Calculated properties

Mn2RuAl3 (P4/mmm, tetragonal) | r²SCAN+rVV10 | volume per atom: 13 Å3/atom